| compound | space group | case | functional | formation energy per atom [eV/atom] | lab value |
|---|---|---|---|---|---|
| Sr2MnFeO5 | I4mm, #107 | - | r2SCAN meta-GGA | -2.41 | - |
| Na2AuAs | Cmcm | - | r2SCAN meta-GGA | -0.59 | - |
| LaMg3As3 | R3m | - | r2SCAN meta-GGA | -1.06 | - |
| Mo3S4 | Fmm2, #42 | ISPIN = 1 | r2SCAN meta-GGA | -0.71 | - |
| yttrium trichloride (YCl3) | P63/m, #176 | - | r2SCAN meta-GGA | -2.61 | YCl3 (C2/m): formation enthalpy = -1000 kJ/mol, or -2.5911 eV/atom (single crystal, 298 K) |
| BaZn2P2 | I4/mmm, #139 | - | DFT (PBE) | -0.69 | - |
| perovskite strontium hafnium sulfide | Pnma, #62 | - | r2SCAN meta-GGA | -2.09 | - |
| Rb3LaF6 | R3, #146 | - | r2SCAN meta-GGA | -3.50 | - |